DFT results

| compound | case | method | remark | thermodynamic energy threshold E_thr at 0 K [eV] |
|---|---|---|---|---|
| gas-phase ion-pair formation e⁻ + Ru(allyl)2(CO)2 → Ru(allyl)2(CO)⁻ + CO⁺ + e⁻ | - | ωB97M-V//ωB97X-D3(BJ) | not checked against measurements | 14.93 |
| gas-phase dissociative electron attachment e⁻ + AlH2(NEtMe) → AlH2⁻ + NEtMe | - | B2GP-PLYP-D3(BJ)//ωB97X-D3(BJ) | not checked against measurements | 3.11 |
| gas-phase electron-impact dissociative ionization PtOF2 + e⁻ → O⁺ + PtF2 + 2e⁻ | - | CCSD(T)//ωB97X-D3(BJ) | not checked against measurements | 15.92 |
| the gas-phase dissociative electron attachment e⁻ + InPhCl2 → InPhCl + Cl⁻ | - | B2GP-PLYP-D3(BJ)//ωB97X-D3(BJ) | not checked against measurements | 0.39 |
| gas-phase dissociative electron attachment e⁻ + AlF3(NHMe2) → AlF2(NHMe2)⁻ (as loosely held pieces) + F | - | CCSD(T)//ωB97X-D3(BJ) | not checked against measurements | 6.25 |
| the gas-phase dissociative electron attachment e⁻ + TaCl3(OEt) → TaCl3 + OEt⁻ | - | PBE0-D3(BJ)//ωB97X-D3(BJ) | not checked against measurements; a ground state's spin is unsure | 2.99 |
| dissociative ionization of gas-phase XeF3 by electron impact to give XeF2⁺ + F + 2e⁻ | - | CCSD(T)//ωB97X-D3(BJ) | not checked against measurements | 12.39 |
| the gas-phase dissociative ionization e⁻ + PtMe3 → PtMe2⁺ + CH3 + 2 e⁻ | - | ωB97M-V//ωB97X-D3(BJ) | not checked against measurements | 9.60 |
| gas-phase dissociative electron attachment e⁻ + AlH2(NEt2) → AlH(NEt2) + H⁻ | - | r2SCAN-D4//ωB97X-D3(BJ) | not checked against measurements | 2.76 |
| the gas-phase dissociative electron attachment e⁻ + Hnacnac → CH3NC(CH3)CHCCH3 + NHMe⁻ | parent molecule: N,N'-dimethyl-2,4-pentanediimine (enamine) | r2SCAN-D4//ωB97X-D3(BJ) | not checked against measurements | 3.92 |
| dissociative ionization of gas-phase Sn(GeH3)Cl3 by electron impact to give Sn(GeH3)Cl2⁺ + Cl + 2e⁻ | - | PBE0-D3(BJ)//ωB97X-D3(BJ) | not checked against measurements | 11.16 |
| gas-phase ion-pair formation e⁻ + BaMe → Ba⁺ + CH3⁻ + e⁻ | - | CCSD(T)//ωB97X-D3(BJ) | not checked against measurements | 6.83 |
| gas-phase dissociative electron attachment e⁻ + GeMe3F → GeMe3⁻ + F | - | CCSD(T)//ωB97X-D3(BJ) | not checked against measurements | 4.57 |
| the gas-phase dissociative electron attachment e⁻ + ZrH2 → ZrH⁻ + H | - | PBE0-D3(BJ)//ωB97X-D3(BJ) | not checked against measurements | 2.25 |
| gas-phase dissociative ionization e⁻ + Ru(EtCp)(dmpd) → Ru(dmpd)⁺ + EtCp + 2 e⁻ | dmpd: 2,4-dimethylpentadienyl | ωB97M-V//ωB97X-D3(BJ) | not checked against measurements | 10.98 |
| gas-phase dissociative electron attachment e⁻ + ZnCl2(NMe3) → ZnCl(NMe3)⁻ (as loosely held pieces) + Cl | - | B2GP-PLYP-D3(BJ)//ωB97X-D3(BJ) | not checked against measurements | 3.13 |
| reaction FeBr2(CO)(g) + e⁻ → FeBr(CO)⁻(g) + Br(g) | - | r2SCAN-D4//ωB97X-D3(BJ) | not checked against measurements | 1.31 |
| the gas-phase dissociative electron attachment e⁻ + GeMeF → GeMe + F⁻ | - | PBE0-D3(BJ)//ωB97X-D3(BJ) | not checked against measurements | 2.09 |
| reaction GaHCl(g) + e⁻ → GaCl(g) + H⁻(g) | - | B2GP-PLYP-D3(BJ)//ωB97X-D3(BJ) | not checked against measurements | 0.39 |
| gas-phase dissociative ionization e⁻ + Ti(OMe)3 → Ti(OMe)2 + OCH3⁺ (rearranged) + 2 e⁻ | - | ωB97M-V//ωB97X-D3(BJ) | not checked against measurements | 11.72 |
| the gas-phase ion-pair formation e⁻ + MoCl3 → MoCl2⁺ + Cl⁻ + e⁻ | - | CCSD(T)//ωB97X-D3(BJ) | not checked against measurements | 9.03 |
| reaction GeFCl3(g) + e⁻ → GeFCl2⁻(g) + Cl(g) | - | CCSD(T)//ωB97X-D3(BJ) | not checked against measurements | 0.09 |
| reaction SOBr2(g) + e⁻ → SOBr⁻(g) + Br(g) | - | B2GP-PLYP-D3(BJ)//ωB97X-D3(BJ) | not checked against measurements; a ground state's spin is unsure | -0.50 |
| the gas-phase dissociative electron attachment e⁻ + Co(CO)(NO)(PH3) → Co(CO)(PH3)⁻ + NO | - | PBE0-D3(BJ)//ωB97X-D3(BJ) | not checked against measurements; a ground state's spin is unsure; a structure keeps a stray imaginary mode | 1.74 |